## wurtzite GaN [P63mc], F on N's site next to interstitial F, charge +1
r²SCAN results
net Bader charge of one gallium atom located 2.1 Å from the centre of the defect: 1.70 e
mean Bader charge per atom for 2 Ga atoms lying 2.3 Å from the defect center: 1.67 e
net Bader charge of one gallium atom located 2.5 Å from the centre of the defect: 1.67 e
net Bader charge of one nitrogen atom located 3.0 Å from the centre of the defect: -1.58 e
mean Bader charge per atom for 3 N atoms lying 3.1 Å from the defect center: -1.60 e
net Bader charge of one gallium atom located 3.2 Å from the centre of the defect: 1.65 e

## β-Ga2O3 [C2/m], Mo on Ga's site, charge +3, on the Ga site with 4 O at 1.84 to 1.87 Å, atom: Ga with 6 O at 1.88 to 2.34 Å, 3.6 Å from the defect
r²SCAN results
ground-state Bader charge of Ga: 1.99 e
Bader charge difference Δq of Ga (defective minus pristine crystal): -0.01 e

## InGaZnO4 (IGZO) [P2/m, #10], Ag_Ga, ordered rows of gallium and zinc, defect charge -2
r²SCAN results
mean Bader charge per atom for 2 Ga atoms lying 3.4 Å from the defect center: 1.91 e
mean Bader charge per atom for 2 Zn atoms lying 3.4 Å from the defect center: 1.31 e
net Bader charge of one indium atom located 3.6 Å from the centre of the defect: 1.93 e
net Bader charge of one oxygen atom located 4.1 Å from the centre of the defect: -1.31 e

## zinc-blende GaAs [F-43m], O on As's site next to Si on Ga's site, charge 0, atom: Ga with 1 O at 1.97 Å and 3 As at 2.43 to 2.58 Å, 2.0 Å from the defect
r²SCAN results
ground-state Bader charge of Ga: 0.93 e
Bader charge difference Δq of Ga (defective minus pristine crystal): 0.26 e